regular C-C bond near the SiO2/4H-SiC interface (polar faces, model 4), 1.1 Å into the 4H-SiC from interface 1, the Si face, (0001), of 4H-SiC against SiO2, at a site bonded to 1 C + 3 Si by hybrid DFT (HSE06) (remark: one site in one model; one charge is only metastable; this method missed its lab check) => E(0/-2) − EV, with EV of amorphous SiO2 6.55 eV, CTL (0/-2) depth below the a-SiO2 CBM 0.92 eV, -1/-2 CTL referenced to the 4H-SiC VBM 3.71 eV, -1/-2 charge-transition level with respect to the 4H-SiC CBM, positive below it -0.57 eV, E(-1/-2) − EV, with EV of amorphous SiO2 6.23 eV, CTL (-1/-2) depth below the a-SiO2 CBM 1.25 eV
gaseous YH2, name: yttrium dihydride by binary-encounter-Bethe (BEB) theory on Hartree-Fock orbitals with an ωB97M-V threshold (remark: not checked against measurements; Hartree-Fock's electronic state may differ from DFT's) => total electron impact ionisation cross-section at 50 eV 6.98 Å², total electron impact ionisation cross-section at 70 eV 6.69 Å², total electron impact ionisation cross-section at 100 eV 6.04 Å², total electron impact ionisation cross-section at 200 eV 4.38 Å², total electron impact ionisation cross-section at 500 eV 2.42 Å², total electron impact ionisation cross-section at 1000 eV 1.44 Å²
a-Si3N4 with an areal density of 4.3 per nm² for NH2 and 4.3 per nm² for NH, reaction C5HF6O2* + H2O → Hhfac + OH* at a full inhibitor layer of hexafluoroacetylacetone (enol) (bound by Hhfac + NH2* → C5HO2F6* + NH3; 1.7 per nm²), cell footprint 1.16 nm² by r2SCAN+rVV10 (remark: this method missed its lab check on layers' densities and losses; its edge-sharing tetrahedra may be unusually reactive; one patch of a glass that a learned potential made; the slab has a lower form) => reaction barrier from the adsorbed state 1.12 eV, energy of the transition state with respect to the separated reactants 0.75 eV, ΔEr for forming the adsorbed products from the non-interacting reactants -0.73 eV, E(separated products) − E(separated reactants) 0.18 eV, reaction energy for desorption of the gaseous product 0.91 eV
amorphous MoO3 with 4.1 OH per nm² (a model of molybdenum's native oxide), reaction O-H* + HfCl4 → O-HfCl3* + HCl, 1.46 nm² cell by r2SCAN+rVV10 (remark: not checked against measurements; one patch of a glass that a learned potential made) => ΔEr for forming the adsorbed products from the non-interacting reactants -0.78 eV, E(separated products) − E(separated reactants) -0.17 eV, reaction energy for desorption of the gaseous product 0.61 eV
cubic RhAl (Pm-3m), freestanding 0.74-nm-thick (100)-oriented thin film, 5 atomic layers, Al-terminated on both sides, T = 300 K, transport along [010] by PBEsol + non-self-consistent spin-orbit coupling on rescaled r2SCAN geometries (remark: not checked against measurements; functionals differ widely on its moments; run without spin, though it may be magnetic) => G_ball/W (ΔEF = -0.2 eV) 5.42 G₀/nm, G_ball/W (ΔEF = -0.1 eV) 7.05 G₀/nm, G_ball/W (ΔEF = +0.1 eV) 9.27 G₀/nm, G_ball/W (ΔEF = +0.2 eV) 10.7 G₀/nm
amorphous InGaZnO4, In atom (bonded to 6 O at 2.15 to 2.24 Å), defect-free, quenched sample 7 by HSE06 on r2SCAN geometries (remark: such values missed their lab check, which had only other elements; a learned potential made the glass) => ¹¹⁵In NMR quadrupolar coupling parameter C_Q 93 MHz
cubic C (Fd-3m), substitutional iridium (Ir_C), in the q = +1 charge state by r2SCAN + T-matrix (remark: not checked against measurements) => ν_res for phonon scattering 5.0 THz
4H-SiC, boron–boron complex (B_C–B_C), 4H polytype, charge -1, spin 1/2, on the quasi-cubic site of C and the quasi-cubic site of C, about Cs symmetry by PBEsol on HSE06 geometries => total spin population on the B atoms 0.40 electrons, total spin population on the C atoms 0.33 electrons, total spin population on the Si atoms 0.27 electrons